{"compound": "PdSnSb2", "space_group": "Cmmm, orthorhombic", "method": "HSE", "ΔHf [eV per atom]": -0.20}
{"compound": "ordered InP0.25As0.75", "space_group": "Pm, monoclinic", "method": "optPBE-vdW", "ΔHf [eV per atom]": -0.21}
{"compound": "Zn3GaAlS6", "space_group": "R3m, rhombohedral", "method": "HSE", "ΔHf [eV per atom]": -0.89}
{"compound": "Ti3ZnB4", "space_group": "Pmmm", "method": "GGA-PBEsol", "ΔHf [eV per atom]": -0.90}
{"compound": "Cu4Si", "space_group": "Im-3m, cubic", "method": "HSE", "ΔHf [eV per atom]": 0.18}
{"compound": "MgBe2Se3", "space_group": "Cc", "method": "r²SCAN", "ΔHf [eV per atom]": -1.07}
{"compound": "Y2Sc4In2PN", "space_group": "I4/mmm, tetragonal", "method": "MS-B86bl", "ΔHf [eV per atom]": -0.93}
{"compound": "Fe4Ga3", "space_group": "I4/mmm, tetragonal", "method": "r²SCAN", "ΔHf [eV per atom]": -0.05}
{"compound": "Sc2AuO2", "space_group": "I4/mmm, tetragonal", "method": "MACE-MPA-0 (machine-learned potential)", "remark": "doubtful: it relaxed to a cell whose proportions differ from the given one's by over 8%", "ΔHf [eV per atom]": -2.56}
{"compound": "Pb4CdSTe4", "space_group": "R3m", "method": "r²SCAN", "ΔHf [eV per atom]": -0.51}
{"compound": "Ti2Nb2VFe", "space_group": "C2/m, monoclinic", "method": "HSE", "ΔHf [eV per atom]": 0.19}
{"compound": "HfZrTa2Si2", "space_group": "Cm, monoclinic", "method": "GGA-PBEsol", "ΔHf [eV per atom]": -0.69}
{"compound": "LaMnSbO6", "space_group": "P312, trigonal", "method": "r²SCAN+rVV10", "ΔHf [eV per atom]": -2.49}
{"compound": "Zn3SeTe2", "space_group": "Cc", "method": "SevenNet-0+D3(BJ) (machine-learned potential)", "ΔHf [eV per atom]": -0.48}
{"compound": "Li2CdSiSe4", "space_group": "I-4", "method": "MS2", "remark": "doubtful: it includes the strain energy of another functional's geometry", "ΔHf [eV per atom]": -0.86}
{"compound": "RuAgZnSn", "space_group": "F-43m, cubic", "method": "GGA-PBEsol", "ΔHf [eV per atom]": 0.08}